First-principles data

## F_O in a-InGaZnO4 (cooling rate 3 K/ps), averaged over sites
HISS results
remark: a learned potential made the glass; not checked against measurements; some of the neutral vacancies are shallow in r2SCAN, and may ionise in a larger cell
Fermi level, counted upwards from the conduction band minimum, at which the ion takes two electrons and parts into a neutral O vacancy and a distant ion (charge +1): 0.35 eV